Within HSE06@PBE, Cd2 Mg1 S3 [P3m1] ((0001) in-plane biaxial strain of +1.2%) is found to have a calculated VBM–CBM gap of 2.53 eV.
An isolated sheet of Mo1 Se4 W1 was studied in HSE, where its calculated lowest direct bandgap equals 2.165 eV.
Cs2 F6 Mn1 [Fm3̄m] was studied in PBE0, where its calculated VBM–CBM gap equals 6.16 eV.
Within PW91, In1 Li1 Te2 [P3m1] ((0001) in-plane biaxial strain of +1.5%) is found to have a minimum optical phonon frequency ω_min at the Γ point (imaginary modes negative) of 29.95 1/cm.